formula	case	functional	remark	Q_Bader(Cs) at the initial minimum of the migration path [e]	M_tot at the migration IS [μ_B]	d_min(Cs–X), X = any atom, migration initial state [Å]	E_strain of the glass (initial state of migration) [eV]
interstitial Cs atom in porous organosilicate glass (SiCOH) with two methyls per three Si atoms	charge +1, mean over cells	DFT (r2SCAN)	the glass is a bond-switching model	0.94	0.0	3.11	0.25